Calculated properties

Within SevenNet-0 (machine-learned potential), MoRhNi2 (P3m1) (remark: without LO-TO splitting) is found to have a top optical phonon of 250 cm-1.
Within DFT-PBEsol, Sn3SiO8 (P2) (on the lattice of Sn3GeO8) is found to have a lowest optical phonon at the zone centre (negative if imaginary) of 135.4 cm⁻¹.
SrPbBi4O8 (Amm2) was studied in DFT-PBE, where its mean electron mass equals 0.54 m_e.
Within SevenNet-l3i5 (machine-learned potential), In3AlN4 (P3m1) is found to have a volume of 14.7 Å³/atom.